DFT results

the aqueous conversion of [Pd(C5H7O2)(OH)(H2O)] (square planar, singlet, ligand bound by 2 carbonyl O) to [Pd(C5H7O2)(OH)(H2O)2] (square planar, singlet, ligand bound by 1 C) (balanced by liquid water; ligand, in any protonation state: acetylacetonate) was studied in PBE0-D3(BJ)/SMD//B3LYP-D4 with no outer waters (remark: not checked against measurements), where its standard Gibbs energy change (ΔG°, 25 °C) equals 31.7 kJ mol⁻¹.
An ordered monolayer of the phosphonic acid C8H19O3P (R-PO(OH)2 → RPO3H* + ½ H2, R = octyl) on clean Rh(111) single-crystal surface (Γ = 4.02 molecules nm⁻², 1/cell) was studied in rev-vdW-DF2 (remark: not checked against measurements), where its reaction energy per molecule relative to the uncoated surface and gas-phase molecules (negative = favorable) equals -2.08 eV, its area-normalised energy of reaction between the uncoated substrate and the vapour (negative when exothermic) equals -8.4 eV/nm² and its work function Φ of the uncoated substrate equals 5.46 eV.
Within DFT (r2SCAN), a free-standing 1.38 nm thick (010) film of PdSi (Pnma) (8 atomic layers, 300 K, current along [001]) (remark: not checked against measurements) is found to have a ballistic conductance per unit width of 5.34 G₀/nm, a ballistic conductance per unit area of 0.300 ×10¹⁵ S/m², a ballistic conductance per unit area relative to bulk of 0.656 and a σ/σ_bulk (same constant τ) of 0.352.
An O atom (bonded to 3 Ga at 1.89 to 1.92 Å) (the higher in coupling of 2 such) in amorphous Ga-Zn-O with Ga:Zn = 5:1 (defect-free, melt-quenched sample 5) was studied in LAK on r2SCAN geometries (remark: such values missed their lab check; a learned potential made the glass), where its ¹⁷O NMR quadrupolar coupling parameter C_Q equals 5.78 MHz.
Within HSE06-D3(BJ)//r2SCAN+rVV10, the reaction Si-H* + Zr(NEtMe)4 → Si-NEtMe* + ZrH(NEtMe)3 (ligand's swap with surface hydrogen) on Si(100)-(2×1) with a monolayer of hydrogen (one H on every dimerized Si) (cell area 1.18 nm²) (remark: its k-points omit Γ, so the gap may be too wide) is found to have a computed pre-reaction bandgap of the thin slab with surface states included of 2.12 eV, a highest occupied orbital energy E_HOMO of the unreacted slab (vacuum level at zero) of -5.51 eV, a vacuum-aligned lowest empty level of the slab before the surface reaction of -3.39 eV, a computed thin-slab band gap including surface states after the reaction and removal of any gaseous product of 2.01 eV, a vacuum-aligned highest occupied eigenvalue of the slab in the final state without any gas-phase product of -5.11 eV and a slab ε_LUMO referenced to the vacuum level (after the step, any evolved gas removed) of -3.09 eV.
Within harmonic transition-state theory on rev-vdW-DF2, the reaction AlCl* + H* → Al* + HCl* on Al/Cu-terminated η2-CuAl(001) (axes b < c < a) (remark: this method missed its lab check on barriers) is found to have a log10 k_fwd (s⁻¹ per site, unit coverages) at 200 °C of -5.5, a log10 k_fwd (s⁻¹ per site, unit coverages) at 300 °C of -2.2, a log10 k_fwd (s⁻¹ per site, unit coverages) at 400 °C of 0.1 and a common logarithm of the rate constant of the back reaction in s⁻¹ per site, at 300 °C and unit coverages of 10.6.
Within r2SCAN+rVV10, wurtzite AlN with Ca on 16.7% of the cation sites and Si on 16.7% of the cation sites ((0001) film at -1% biaxial strain, one quasi-random Al32Ca8Si8N48 cell, uniform polarization reversal through the layered hexagonal structure) is found to have an average anion displacement during polarization switching, measured against the cations of 1.217 angstrom and an average effective charge carried by an anion during switching of -2.97 e.
A free-standing 1.28 nm thick (100) film of orthorhombic NiSi (Pnma, #62) (20-atomic-layer slab, both surfaces Si-terminated, unrelaxed spacing of 0.87 Å to the subsurface Ni layer, ordered Cl adlayer (5.4 atoms/nm²) on the top surface, T = 300 K, transport along [010]) was studied in PBEsol on rescaled r2SCAN geometries (remark: not checked against measurements), where its ballistic conductance per unit width at E − EF = -0.2 eV equals 8.96 G₀/nm, its ballistic conductance per unit width at E − EF = -0.1 eV equals 8.58 G₀/nm, its ballistic conductance per unit width at E − EF = +0.1 eV equals 8.48 G₀/nm and its ballistic conductance per unit width at E − EF = +0.2 eV equals 8.37 G₀/nm.
Within PBEsol ΔSCF on r2SCAN+rVV10 geometries, a surface Ti atom (bonded to 5 O, and to N of the adsorbate; 1.6 Å below the adsorbate-free surface's top heavy atom) beside intact adsorbed benzotriazole on hydroxylated anatase TiO2(001), with 4.7 terminal OH per nm² (coverage 0.78 per nm²) (remark: its lab check passed, but had no case like this; the real surface's full reconstruction is left out; less sure for a transition metal in a compound) is found to have a ΔEB(Ti 2p3/2) relative to the substrate line of 0.01 eV.
Within transition-state theory on rev-vdW-DF2 with r2SCAN+rVV10's prefactor, one Pt atom on an otherwise adsorbate-free monoclinic HfO2(-111) slab (remark: the same calculation in r2SCAN+rVV10 missed its lab check on barriers; the adatom is metastable, as it's lower once it enters or rearranges the surface) is found to have a site-to-site jump frequency per path along the easiest direction at 25 °C of 2.6 s⁻¹, a site-to-site jump frequency per path along the easiest direction at 100 °C of 830 s⁻¹, a site-to-site jump frequency per path along the easiest direction at 250 °C of 590000 s⁻¹ and a site-to-site jump frequency per path along the easiest direction at 400 °C of 2.3e+07 s⁻¹.
Within DD-r2SCAN, As on O's site in monoclinic ZrO2 (P21/c) (on the O site with 3 Zr neighbours at a mean 2.09 Å, net spin 0 μB at charge +7 and 1 μB at charge +6) (remark: it has rearranged away from the named sites; one charge is never the lowest (negative U); an unsure charge correction; such values missed their lab check) is found to have a Franck–Condon relaxation energy in charge state +7 after a vertical transition from charge state +6 of 2.32 eV and a Franck–Condon relaxation energy in charge state +6 after a vertical transition from charge state +7 of 2.16 eV.
Within DFT (r2SCAN), interstitial O atom in the vicinity of the a-HfO2/a-InGaZn4O7 interface (at a depth of 2.4 Å in amorphous HfO2 from interface 1, bonded to 3 Hf + 1 O for q = +2 and to 4 Hf for q = -2) (remark: one site in one model; the defect moves or rebonds away from this site; its depth differs with its charge; the same calculation in HSE06 missed its lab check) is found to have a U_eff (q = +1) of -1.20 eV.